Calculated properties

| compound | case | functional | remark | result |
|---|---|---|---|---|
| Te on Se's site beside a vacancy of Se across the layer in free-standing monolayer 2H-WSe2 | - | DFT-HSE06 | - | stable charge state at midgap Fermi level 0.00 e; upper limit of the stable charge-state range 0.00 e; stable charge state, min. -1 e |
| bare monoclinic-phase ZrO2 (-111) substrate | surface O atom (bonded to H and 2 Zr; donating an H bond to S; 0.1 Å above the adsorbate-free surface's top heavy atom) beside reacted BuSH (split into C4H9S (on Zr) and H (on O)), θ = 0.75 nm⁻² | PBEsol ΔSCF on r²SCAN+rVV10 geometries | its lab check passed, but had no case like this; other products may be lower | O 1s BE (vs. E_vac of the adsorbate-free surface, one-point calibration to experiment) 536.47 eV; O 1s BE shift from the substrate signal 1.13 eV |
| amorphous Ga-Zn oxide (Ga:Zn = 2:1) | O atom (bonded to 2 Ga and 1 Zn; 2.71 Å from the defect) at interstitial H (charge -1; as H on metal; nearest metals Ga at 1.5 Å, Ga at 2.6 Å, Ga at 2.8 Å, Ga at 3.1 Å and Zn at 3.1 Å) | DFT-r2SCAN | such values missed their lab check; a learned potential made the glass; usually not the lowest form at this charge; includes a lasting rearrangement of the glass | C_Q (e²qQ/h) of ¹⁷O 6.03 MHz; ηQ 0.47 |
| amorphous 1:4:1 indium-gallium-zinc oxide | O atom (bonded to 1 In and 2 Ga; to 2 In and 2 Ga without the defect; 3.82 Å from the defect) at interstitial H (charge -1; as a hydroxyl; nearest metals Ga at 2.3 Å, Ga at 2.5 Å, Ga at 2.5 Å, Ga at 2.6 Å and Ga at 2.7 Å) | LAK on r²SCAN geometries | such values missed their lab check; a learned potential made the glass; it may ionize in a larger cell; metals trap two of the electrons, and in HSE06 such forms are almost never as stable as charge +1 | C_Q (e²qQ/h) of ¹⁷O 4.92 MHz |
| Si(100)-(2×1), with one H on each dimer atom | band of the torsion of CH3 bonded to C (mixed with the skeletal bend at N bonded to two C and Hf; 2 modes per cell) at the reacting site after the step Si-H* + Hf(NEt2)4 → Si-Hf(NEt2)3* + HNEt2, 1.2 nm² cell | r²SCAN+rVV10 | not checked against measurements; the product may have lower forms; less sure, as it couples to atoms that were held | per-cell infrared absorption intensity for light polarized normal to the surface 0.1 km/mol |
| first transition state in the aqueous cleavage of the In-O bond of In(OH)2(H2O)-OZn(OH)(H2O)2 (a cluster model of an oxide of In, Ga, Zn or Sn, such as IGZO or ITO) by HCl | 3 further explicit waters, etchant at 1 mol/L, its parts already together, a path on which the metal first binds the new group; at this point: In-Cl forms | B3LYP-D4/C-PCM | - | imaginary frequency (absolute value) 57 cm^-1; forming In–Cl bond distance 3.005 Å; angle between the incoming and leaving groups at the reaction center 76 deg |
| amorphous gallium-zinc oxide (5:1 Ga:Zn) | O atom (neighbours Ga at 1.83 Å (which has 4 O), Ga at 1.84 Å (5 O), Zn at 2.03 Å (5 O)), quench 4, defect-free, rearranged to lower energy, 1 eV broadening, energies calibrated to expt. ZnO peak | r²SCAN with a full core hole | not checked against measurements; a learned potential made the glass | O K-edge XAS peak cross-section (1st of 3 peaks) 1.27 Mb; oxygen K-edge photoabsorption cross section at peak 2 of 3 0.89 Mb; peak absorption cross section σ_peak at the oxygen K edge (3rd peak out of 3) 0.95 Mb |
| 4H-carborundum | point defect Au_i, 4H polytype, +1 charge state, Si site with 4 C neighbors at 1.89–1.90 Å | DFT-r2SCAN | such values missed their lab check; the frozen core may make Si's shifts 10 to 20% too large | Si 2p XPS binding energy shift from the pristine host (initial-state approximation, one atom 1.1 Å away from the defect center) 1.96 eV; initial-state Si 2p core-level binding energy shift relative to the pristine crystal, averaged over 3 atoms at 2.8 Å from the defect center (lower value of 2 inequivalent site types at that distance) 0.89 eV; initial-state ΔEB(Si 2p) w.r.t. perfect crystal (one atom at r = 2.8 Å from defect center, higher-valued of 2 site types at this r) 0.93 eV; initial-state Si 2p core-level binding energy shift relative to the pristine crystal, averaged over 2 atoms at 3.7 Å from the defect center (lower value of 2 inequivalent site types at that distance) -0.10 eV; initial-state ΔEB(Si 2p) w.r.t. perfect crystal (one atom at r = 3.7 Å from defect center, higher-valued of 2 site types at this r) 1.11 eV; Si 2p XPS binding energy shift from the pristine host (initial-state approximation, one atom 3.9 Å away from the defect center) -0.06 eV |
| magnesium monoxide (MgO) | point defect Li_Mg, charge +1, spin 1, about Cs symmetry, nucleus: O with 5 Mg at 2.07 to 2.15 Å and 1 Li at 2.15 Å, 2.94 Å from the atom with the most spin | DFT-HSE06 | HSE06, which gave the structure, may spread the hole too far | ¹⁷O A-tensor eigenvalue of smallest magnitude 4.41 MHz; ¹⁷O HFC principal value Aii (second largest in magnitude) 8.04 MHz; oxygen-17 hyperfine interaction tensor eigenvalue farthest from zero -39.0 MHz; core contribution to the ¹⁷O Fermi contact term 14.2 MHz |
| gallium mononitride (GaN) | Mn_Ga–Sn_Ga complex, charge +1, spin 2, about C1 symmetry, nucleus: Mn with 4 N at 1.94 to 2.06 Å, part of the defect and with the most spin | DFT-HSE06 | not checked against measurements | ⁵⁵Mn NQCC (eQV_zz/h) 67.3 MHz; quadrupolar asymmetry parameter ηQ 0.52 |
| Ag at the Mo(110)/α-quartz SiO2(0001) coincidence interface with O-terminated SiO2 | optimal segregation site, A = 1.19 nm² per solute, coincidence lattice of 17:6 surface meshes, azimuthal rotation 4.7°, SiO2 strained by -0.9% and -4.3% | DFT-r2SCAN | an idealized interface, with no sites tried inside the SiO2; the partner has distorted | closest Ag-Mo separation at the solute atom 2.73 Å; closest Ag-O separation at the solute atom 3.07 Å; closest Ag-Si separation at the solute atom 3.37 Å; Bader partial charge of the Ag impurity atom -0.24 e; volume of the Voronoi polyhedron around the Ag solute 17.3 Å^3 |
| polar o-phase ZrO2 (Pca21, No. 29) with anion-site fractions of 1.56% N and 1.56% H | Zr32O62NH cell at zero stress, coherent polarization reversal along the Pbcm pathway, O ions moving across the cation planes | DFT-r2SCAN | the same calculation in r2SCAN+rVV10 missed its lab check; real films switch at far lower fields | intrinsic coercive field from max. dE/dP along the path, forward switching 14.7 MV/cm; intrinsic coercive field for backward switching, from the steepest slope of the energy path 14.6 MV/cm |